r2SCAN+D4 predicts that a sheet of γ-GaSe (R3m) (2 layers) has an electron affinity of 3.64 eV. In experiments on GaSe (phase not stated), the electron affinity is 3.35 eV.
GGA-PBEsol gives a CoIn2Na3O6(010) slab (C2/m) (14.1 Å thick layer) an electron affinity of 3.16 eV.
WC predicts that a nanosheet of cobaltous bromide (CoBr2) has an electron affinity of 5.75 eV.
PBE0@PBE predicts that a Zn2MgS3(010) slab (Cc) (17.2 Å thick layer) has an electron affinity of 2.58 eV.